Computed values

interstitial F at the asymmetric 52.2° grain boundary (3 -4 0)/(2 -11 10) (Σ75) in bcc Mo, site ranked 2 of 129 from the most stable by a learned potential, 0.67 solute atoms per nm² by LAK + Landauer transport (remark: the same calculation in r2SCAN missed its lab check on pure metals' clean boundaries) => specific resistance added to the clean boundary's 0.040 fΩ m², specific resistance 1.04 fΩ m², mean electron reflection probability (incident from the (3 -4 0) grain) 54.5 %, mean electron reflection probability (incident from the (2 -11 10) grain) 53.8 %, Landauer conductance per area 0.5212 ×10¹⁵ S/m²
substitutional Sn on the Ni site at the Σ5(310)[001] symmetric tilt grain boundary of CsCl-type NiAl, 3.86 at/nm² of solute by PBEsol + Landauer transport (remark: the same calculation in r2SCAN missed its lab check on pure metals' clean boundaries; the solute changed the boundary's structure; may not be converged) => specific resistance added to the clean boundary's 0.313 fΩ m², specific resistance 0.869 fΩ m², mean electron reflection probability 46.6 %, Landauer conductance per area 0.5368 ×10¹⁵ S/m²
H at the Σ5 (310)[001] symmetric tilt grain boundary in fcc Cu, interstitial, 1.24 solute atoms per nm² by PBEsol + Landauer transport (remark: the same calculation in r2SCAN missed its lab check on pure metals' clean boundaries; may not be converged) => specific resistance added to the clean boundary's 0.015 fΩ m², specific resistance 0.166 fΩ m², mean electron reflection probability 16.0 %, Landauer conductance per area 0.9635 ×10¹⁵ S/m²
substitutional W on the Al site at the Σ5(310)[001] symmetric tilt grain boundary of CsCl-type RuAl, 1.18 at/nm² of solute by LAK + Landauer transport (remark: the same calculation in r2SCAN missed its lab check on pure metals' clean boundaries; the solute hardly binds there; the solute's site lies off the boundary plane; may not be converged) => specific resistance added to the clean boundary's 0.030 fΩ m², specific resistance 2.60 fΩ m², mean electron reflection probability 77.2 %, Landauer conductance per area 0.2970 ×10¹⁵ S/m²
C at the 86° (8 -9 1 5)/(4 -3 -1 -15) asymmetric GB in hcp Ru, most stable arrangement found, 3.86 solute atoms per nm² by PBEsol + Landauer transport (remark: the same calculation in r2SCAN missed its lab check on pure metals' clean boundaries; the solute changed the boundary's structure) => specific resistance added to the clean boundary's -0.020 fΩ m², specific resistance 0.796 fΩ m², mean electron reflection probability (incident from the (8 -9 1 5) grain) 53.5 %, mean electron reflection probability (incident from the (4 -3 -1 -15) grain) 59.5 %, Landauer conductance per area 0.7101 ×10¹⁵ S/m²
Cu at the Σ5 (210)[001] symmetric tilt grain boundary of Ir (fcc), on Ir sites, solute coverage 3.03 atoms/nm² by PBEsol + SOC + Landauer transport (remark: the same calculation in r2SCAN missed its lab check on pure metals' clean boundaries; may not be converged) => specific resistance added to the clean boundary's 0.264 fΩ m², specific resistance 0.761 fΩ m², mean electron reflection probability 59.8 %, Landauer conductance per area 0.7863 ×10¹⁵ S/m²
L12 Al3Sc Σ5 (310)[001] symmetric tilt boundary with Mn replacing Sc, 1.89 at/nm² of solute by PBEsol + Landauer transport (remark: the same calculation in r2SCAN missed its lab check on pure metals' clean boundaries; what a magnetic solute adds depends strongly on the functional; may not be converged) => specific resistance added to the clean boundary's 0.31 fΩ m², specific resistance 2.07 fΩ m², mean electron reflection probability 54.6 %, Landauer conductance per area 0.2639 ×10¹⁵ S/m²